DFT results

crystal & symmetry & system & method & remark & result \\
\hline
tetragonal Ga$_2$InGe & P4/mmm & - & DFT (r2SCAN) & - & volume per atom 20.3 Å^3/atom \\
rhombohedral SbRhF$_6$ & R-3 & - & DFT (PBEsol) & - & computed band gap 1.21 eV \\
monoclinic AgCdPt$_3$ & P2/m & - & DFT (LDA) & - & computed band gap 0.00 eV \\
tetragonal ZnAu$_5$La & I-4m2 & - & HSE12s+SOC & - & computed band gap 0.00 eV \\
monoclinic Ca$_3$SrBaTe$_5$ & Cm & - & MACE-MPA-0 (machine-learned potential) & - & isotropic shear modulus μ (Hill approximation) 21.78 GPa; VRH Young's modulus 53.79 GPa; highest Γ-point phonon frequency of the simulation cell 166.5 1/cm; formation energy referenced to the C2/m phases of BaCa$_4$Te$_5$ and BaSr$_4$Te$_5$ 4.838 meV per atom; Poisson's ratio from the Hill-averaged bulk and shear moduli 0.235; isotropic aggregate V$_P$ 3.729 km s⁻¹ \\
tetragonal Sn$_2$InZr & P4/mmm & - & DFT (PBEsol) & without LO-TO splitting & top zone-centre optical mode 159 1/cm \\
tetragonal Ni$_2$Cu$_2$Ti & I4/mmm & - & r2SCAN+rVV10 & - & volume per atom 11.9 Å^3/atom \\
monoclinic Au$_3$NaK$_2$C$_6$ & C2/m & - & EV93 & - & directionally averaged hole effective mass (harmonic mean) 0.807 m_e \\
ScInAu2O6 & P2/m & - & DFT (r2SCAN) & doubtful & directionally averaged hole effective mass (harmonic mean) 2.951 m_e \\
tetragonal platinum monosulfide & P4$_2$/m & (001) plane strained biaxially by +1.5%, remaining dimensions unchanged & hybrid DFT (HSE06) & - & average distance from each atom to its closest neighbor 2.336 Å; shortest bond length from S to its first coordination sphere 2.320 Å; distance from S to its farthest first-shell neighbor 2.372 Å \\
hexagonal calcium zinc oxysulfide & P6$_3$mc & - & DFT (PBEsol) & - & formation energy from the elements -1.93 eV/atom \\
cubic PdRb$_2$H$_6$ & Fm-3m & - & DFT (r2SCAN) & - & a-axis length 8.526 Å; ρ$_{calc}$ 3.037 g/cm^3; average distance from each atom to its closest neighbor 1.946 Å \\
monoclinic ScBr$_2$Cl & C2/m & - & DFT (LDA) & doubtful & average electron effective mass 1.26 m_e \\
rhombohedral Pb$_3$CdS$_3$Se & R3m & - & DFT (PBEsol) & - & formation energy from the elements -0.54 eV/atom \\
TiCr2 & Fd-3m & - & HSEsol & - & electronic DOS in a window of about ±0.2 eV centered on the Fermi energy 0.327 states/eV per atom \\
rhombohedral PbSn$_2$Ni$_3$ & R32 & - & PET-OMat-S (machine-learned potential) & - & volume per atom 18.0 Å^3/atom \\